Calculated properties

Within r2SCAN+U+rVV10, Li₂Ni₅O₆ in R-3m, rhombohedral (remark: the magnetic order is undecided) is found to have a maximum local moment m_max of 1.68 μB, a volume magnetization μ0M of 0.00 T and a FM stabilisation energy against the most favourable competing order of -88 meV per magnetic atom.